Computed values

Q: What does r2SCAN+U give for RbKMnO4 [Pnma]?
A: The site-projected magnetic moment of Mn is 0.81 μB.

Task: estimate the r2SCAN+rVV10 result for Fr2LiYbI6 [Fm-3m].
Answer: Yb 5d partial density of states at the Fermi level per eV per Yb atom 0.008, Yb 4f partial density of states at the Fermi level per eV per Yb atom 2.40 and I 5p partial density of states at the Fermi level per eV per I atom 0.69

Task: estimate the r2SCAN+SOC result for CsAgO2 [Cmcm].
Answer: spin splitting of the valence band 0.00 meV, spin-splitting parameter α of the valence band 0.00 eV Å, spin-orbit-induced spin splitting in the conduction band 0.00 meV and CB spin-splitting coefficient α 0.00 eV Å

Task: estimate the r2SCAN result for Sc2TiCo3 [Cmmm].
Answer: unsigned quadrupole coupling constant (QCC) of Ti 5.93 MHz and highest Ti NQR frequency 1.25 MHz

Q: What does HSE06 give for Cu2Cl3 [Cc]?
A: The calculated lowest direct bandgap is 0.50 eV.

Q: What does r2SCAN give for Cs3SrAs2O6 [P-3m1]?
A: The electric field gradient V_zz at Sr is 1.24 ×10²¹ V/m², the EFG asymmetry parameter η at the Sr site is 0.00, the unsigned quadrupole coupling constant (QCC) of Sr is 9.12 MHz, the highest Sr NQR frequency is 1.52 MHz, the electric field gradient V_zz at As is -13.9 ×10²¹ V/m² and the EFG asymmetry parameter η at the As site is 0.00.

Q: What does r2SCAN give for Bi2TiO5 [Pnma]?
A: The m_e*[010] is 0.98 m_e, the m_e*[100] is 1.2 m_e and the electron effective mass m_e* along the c direction is 2.7 m_e.

Q: What does r2SCAN+rVV10 give for Cs2Cu2NpSe4 [C2/m]?
A: The electron effective mass m* is 7.60 m_e.

Q: What does r2SCAN give for Ca4Mg4Fe3H22 [P-43m]?
A: The non-SOC r2SCAN band gap is 2.00 eV.

Task: estimate the r2SCAN result for Zr3Ti2TaN6 [C2/m].
Answer: reflectance at 450 nm 68 %, reflectance at 550 nm 84 %, reflectance at 633 nm 88 % and reflectance at 650 nm 88 %

Q: What does r2SCAN+rVV10 give for AuSnTe3 [P-1]?
A: The imaginary part of the dielectric constant due to interband transitions at 0.5 eV is 7.7, the imaginary part of the dielectric constant due to interband transitions at 0.75 eV is 18, the imaginary part of the dielectric constant due to interband transitions at 1 eV is 21, the imaginary part of the dielectric constant due to interband transitions at 1.25 eV is 21, the imaginary part of the dielectric constant due to interband transitions at 1.5 eV is 15 and the imaginary part of the dielectric constant due to interband transitions at 2 eV is 13.

Q: What does r2SCAN give for Ca2Rh5Ga2Sb [P4/mbm]?
A: The electric field gradient V_zz at Ca is -2.23 ×10²¹ V/m², the EFG asymmetry parameter η at the Ca site is 0.28, the unsigned quadrupole coupling constant (QCC) of Ca is 2.20 MHz, the highest Ca NQR frequency is 0.468 MHz, the electric field gradient V_zz at Ga is -4.34 ×10²¹ V/m² and the EFG asymmetry parameter η at the Ga site is 0.15.

Q: What does r2SCAN give for PdSiSb [P21/c]?
A: The nearest-neighbour bond length d(Pd–Si) is 2.43 Å and the nearest-neighbour bond length d(Si–Sb) is 2.62 Å.

Task: estimate the r2SCAN+rVV10 result for C10H24Cl4CuN4S2 [P-1].
Answer: stiffness coefficient c11 28.1 GPa, stiffness coefficient c12 5.6 GPa, stiffness coefficient c13 8.3 GPa, stiffness coefficient c22 78.6 GPa, stiffness coefficient c23 13.6 GPa and stiffness coefficient c33 16.3 GPa

Q: What does r2SCAN give for Ca3Pd2Sn3 [C2/m]?
A: The DOS at the Fermi level (SOC included) is 0.44 per eV per atom.

Q: What does r2SCAN+rVV10 give for La3BiSb2 [Immm]?
A: The stiffness coefficient c11 is 96.7 GPa, the stiffness coefficient c12 is 15.4 GPa, the stiffness coefficient c13 is 55.0 GPa, the stiffness coefficient c22 is 137 GPa, the stiffness coefficient c23 is 15.4 GPa and the stiffness coefficient c33 is 96.6 GPa.